Simulation summary

formula, case, functional, remark, transition-state energy (relative to the separated reactants) [eV], activation barrier (from the adsorbed state) [eV]
"methylated a-SiO2 representing SiOCH, with surface densities of 2.8 nm⁻² for Si-CH3 and 1.4 nm⁻² for OH", "reaction [C7H5O2]* + Ru(EtCp)2 → EtCp* + [C7H5O2]Ru(EtCp) (Ru(EtCp)2 = bis(ethylcyclopentadienyl)ruthenium) at a full inhibitor layer of benzoic acid (bound by PhCOOH + OH* → C7H5O2* + H2O; 0.7 per nm²), surface cell area 1.45 nm²", optB88-vdW//r2SCAN+rVV10, "not checked against measurements; a higher saddle may lie on the way; from a constrained structure, not a true saddle; one patch of a glass that a learned potential made; the slab may have a lower form", 2.90, 4.01